Calculated properties

Crystal; Space group; Theory; Formation energy [eV/atom]
spinel zinc cobaltite; -; r²SCAN; -1.50
LiMoO2; C2/m, monoclinic; r2SCAN+U; -2.06